Q: What does HSE give for tetragonal PtTa4 (space group I4/m)?
A: The density of states within about 0.2 eV of the Fermi level is 0.559 states/eV per atom.